| Crystal | Space group | Case | Theory | Magnetic moment per atom [μB/atom] | experiment |
|---|---|---|---|---|---|
| L12 Ni₃Pt | - | - | DFT-PBE | 0.62 | saturation moment per atom = 0.415 μB (Cu3Au type, 0 K, ordered state) |
| VSn2S3Se3 | P3m1 | -1.2% uniaxial strain along [1-100] | DFT (LDA) | 0.11 | - |
| Ag₄GdLaSn₄ | P4mm, #99 | (110)-plane biaxial strain: +2% | DFT-PBEsol | 0.69 | - |
| EuGd₂O₃ | Imm2, #44 | [100] axis strained uniaxially by +3% | DFT-PBE | 0.00 | - |